Calculated properties

Formula & Case & Theory & Remark & Reaction entropy at 298 K and 1 bar [J/(mol K)] & Zero-point contribution to the reaction enthalpy [kJ/mol] \\
\hline
gas-phase reaction HfCl4 + Si(OOH)(OSiH3)3 → Hf(OOSi(OSiH3)3)Cl3 + HCl & second reactant: a molecular model of a hydroperoxide; surface modeled: silica & ωB97X-D3(BJ) & the new group bends back onto the metal, which a surface may not allow & -67.9 & -9.3 \\
metathesis reaction SiHCl₃ + TiCl₄ → SiCl₄ + TiHCl₃ in the gas phase & - & ωB97X-D3(BJ) & - & 1.7 & -5.3 \\